{"formula": "AgAuCl4", "case": "substitutional Pb impurity at the Ag site in a sheet, substituted fraction x = 1/6", "xc": "WC", "work function [eV]": 5.96}
{"formula": "tetragonal TiMn2Ga5(100)", "sg": "I4/mmm", "case": "film thickness 7.6 Å", "xc": "HSE06 hybrid DFT", "remark": "doubtful", "work function [eV]": 4.44}
{"formula": "tetragonal Pt5NiGeSi2(100)", "sg": "I-4m2", "case": "film thickness 7.8 Å", "xc": "r2SCAN meta-GGA", "work function [eV]": 5.03}
{"formula": "rhombohedral PtPd3Bi8(0001)", "sg": "R-3", "case": "film thickness 11.7 Å", "xc": "optB86b-vdW", "work function [eV]": 4.02}
{"formula": "WOF3", "sg": "Cmcm", "case": "sheet, 1 layer", "xc": "r²SCAN+SOC", "work function [eV]": 5.61}
{"formula": "TiMn2Ga3", "case": "(100) film, about 8 Å thick ({110} on the underlying tetragonal axes), with Zn for the outermost Ga", "xc": "GGA-PBEsol", "remark": "doubtful", "work function [eV]": 4.30}
{"formula": "Co3PtPd2", "case": "(100) surface slab, thickness t ≈ 11 Å (ordered-cell indices), Ni substitution at the outermost Pd sites", "xc": "HISS", "work function [eV]": 3.94}
{"formula": "AgF2", "sg": "I4/mcm", "case": "(101) surface, 11.1 Å film", "xc": "DFT-LDA", "remark": "doubtful: the cells may differ in a second way, such as a distortion that only some of them made, so their differences needn't come from the stated change", "work function [eV]": 6.96}
{"formula": "tetragonal Nb5Cr4Fe(110)", "sg": "P4/mmm", "case": "film thickness 6.5 Å", "xc": "r2SCAN meta-GGA", "work function [eV]": 4.49}
{"formula": "MnAu2Sn6", "sg": "Immm", "case": "(001) surface, 7.1 Å film", "xc": "optB86b-vdW", "work function [eV]": 4.69}
{"formula": "monoclinic Tc2P3(100)", "sg": "C2/m", "case": "film thickness 10.2 Å", "xc": "r²SCAN+SOC", "work function [eV]": 5.21}
{"formula": "tetragonal OsO2Cl2", "sg": "I4/mmm", "case": "nanosheet, N = 2 layers", "xc": "rVV10", "remark": "doubtful: the cells may be in different spin or electronic states, so their differences needn't come from the stated change", "work function [eV]": 7.15}
{"formula": "tetragonal VAu3(110)", "sg": "P4/nmm", "case": "film thickness 11.0 Å", "xc": "HSE06 hybrid DFT", "work function [eV]": 4.68}
{"formula": "tetragonal MnCoCdSi(110)", "sg": "P4mm", "case": "film thickness 3.9 Å", "xc": "GGA-PBEsol", "work function [eV]": 4.64}
{"formula": "rhombohedral Mg4Au3In(10-10)", "sg": "R-3m", "case": "film thickness 5.4 Å", "xc": "HISS", "remark": "doubtful: the cells may differ in a second way, such as a distortion that only some of them made, so their differences needn't come from the stated change", "work function [eV]": 4.05}
{"formula": "ScSb3Se4Te2", "case": "substitutional Cd impurity at the Sb site (site 3 of 3) in a sheet, substituted fraction x = 1/6", "xc": "DFT-LDA", "remark": "doubtful", "work function [eV]": 6.15}